Simulation summary

Formula, Case, Functional, Remark, Result
clean RuAl(110), "surface Ru atom (bonded to 6 Al and 4 Ru, and to O of the adsorbate; 0.1 Å above the adsorbate-free surface's top heavy atom) beside intact adsorbed MoOCl4, coverage 1.00 per nm²", PBEsol ΔSCF on r2SCAN+rVV10 geometries, "its lab check passed, but had no case like this; its calibration, in a metal, may not carry over; at best metastable, as a reacted form is lower", binding energy Eb of the ruthenium 3d5/2 level with respect to the Fermi energy after calibration to one experimental line 279.00 eV
0.25 ML O(hcp)/Ru(0001)-(2×2), "surface Ru atom (bonded to O and 9 Ru, and to C of the adsorbate; 1.1 Å below the adsorbate-free surface's top heavy atom; one of 2 alike) beside reacted RuCpEt(CO)2 (split into C7H5O2Ru (on Ru) and C2H5 (on Ru)), coverage 0.99 per nm²", PBEsol ΔSCF on r2SCAN+rVV10 geometries, "its lab check passed, but had no case like this; other products may be lower", binding energy Eb of the ruthenium 3d5/2 level with respect to the Fermi energy after calibration to one experimental line 280.18 eV; XPS chemical shift of Ru 3d5/2 from the substrate component 0.19 eV